{"formula": "F8 I1 Tl5", "sg": "I-4", "xc": "r2SCAN", "volume [Å³/atom]": 21.4}
{"formula": "Ge3 Hf3 V2", "sg": "P6_3/mcm", "xc": "r2SCAN", "plasma frequency [eV]": 2.23, "rms Fermi velocity [×10⁵ m/s]": 2.84, "resistivity times mean free path [×10⁻¹⁶ Ω m²]": 32.0, "lowest plasma frequency [eV]": 1.63, "highest plasma frequency [eV]": 3.10, "resistivity times mean free path along best axis [×10⁻¹⁶ Ω m²]": 19.0}
{"formula": "Ba2ZrSe4", "sg": "P21/m", "xc": "r²SCAN+rVV10", "electron density of states mass [m_e]": 0.77, "effective density of conduction states at 300 K [per cm³]": 1.7e+19, "distance to the next conduction band [eV]": 0.43, "hole mass [m_e]": 1.2, "hole density of states mass [m_e]": 2.1, "effective density of valence states at 300 K [per cm³]": 7.5e+19}
{"formula": "Au2InTe", "sg": "P4/mmm", "xc": "r2SCAN", "width of hyperbolic range [eV]": 0.00, "mean interband ε2 from 800 to 2500 nm": 28}